Simulation summary

Formula  Functional  Remark  Result
gas-phase reaction CH3CH2NCH2 → CH2NCH2 + CH3  r²SCAN+rVV10//PBE0-D3(BJ)  not checked against measurements  molar enthalpy of reaction at 298 K 283.4 kJ mol⁻¹
the gas-phase ligand exchange Ti(CH3)Cl3 + Al(C2H5)3 → Ti(C2H5)Cl3 + Al(C2H5)2(CH3)  ωB97M-V//ωB97X-D3(BJ)  not checked against measurements  enthalpy change from reactants to products at 298 K -13.9 kJ mol⁻¹; Gibbs free energy of reaction at 100 °C and 1 bar -21.3 kJ mol⁻¹; Gibbs free energy of reaction at 200 °C and 1 bar -23.0 kJ mol⁻¹; Gibbs free energy of reaction at 300 °C and 1 bar -24.7 kJ mol⁻¹; Gibbs free energy of reaction at 400 °C and 1 bar -26.3 kJ mol⁻¹
the gas-phase protolysis RhH2F4 + H2 → RhH3F3 + HF  CCSD(T)//ωB97X-D3(BJ)  the same calculation in ωB97M-V missed its lab check on transition metals' reaction enthalpies; a species has a lower, rearranged form; a species is a high-lying quartet, not what would really form  enthalpy change from reactants to products at 298 K -160.8 kJ mol⁻¹
bimolecular gas-phase exchange Mo(CH2CHCH2)4 + AlCl3 → Mo(CH2CHCH2)3Cl + Al(CH2CHCH2)Cl2  ωB97M-V//ωB97X-D3(BJ)  not checked against measurements  enthalpy change from reactants to products at 298 K 68.9 kJ mol⁻¹; Gibbs free energy of reaction at 100 °C and 1 bar 43.6 kJ mol⁻¹; Gibbs free energy of reaction at 200 °C and 1 bar 37.6 kJ mol⁻¹; Gibbs free energy of reaction at 300 °C and 1 bar 31.6 kJ mol⁻¹; Gibbs free energy of reaction at 400 °C and 1 bar 25.6 kJ mol⁻¹
bimolecular gas-phase exchange Sc(CH3)Br2 + Al(CH3)3 → Sc(CH3)2Br + Al(CH3)2Br  PW6B95-D3(BJ)//ωB97X-D3(BJ)  not checked against measurements  enthalpy change from reactants to products at 298 K 59.1 kJ mol⁻¹
the gas-phase ligand exchange YCl3 + SiH3N(CH3)2 → Y(N(CH3)2)Cl2 + SiH3Cl  ωB97M-V//ωB97X-D3(BJ)  not checked against measurements  enthalpy change from reactants to products at 298 K 68.0 kJ mol⁻¹; Gibbs free energy of reaction at 100 °C and 1 bar 70.7 kJ mol⁻¹; Gibbs free energy of reaction at 200 °C and 1 bar 71.9 kJ mol⁻¹; Gibbs free energy of reaction at 300 °C and 1 bar 73.1 kJ mol⁻¹; Gibbs free energy of reaction at 400 °C and 1 bar 74.3 kJ mol⁻¹
bimolecular gas-phase exchange MoH3Cl + AlH3 → MoH4 + AlH2Cl  PBE0-D3(BJ)//ωB97X-D3(BJ)  not checked against measurements  enthalpy change from reactants to products at 298 K -4.4 kJ mol⁻¹
gas-phase insertion MoH2(EtCp)2 + SiF2 → MoH(SiHF2)(EtCp)2  r²SCAN-D4//ωB97X-D3(BJ)  the same calculation in ωB97M-V missed its lab check on transition metals' reaction enthalpies  enthalpy change from reactants to products at 298 K -212.2 kJ mol⁻¹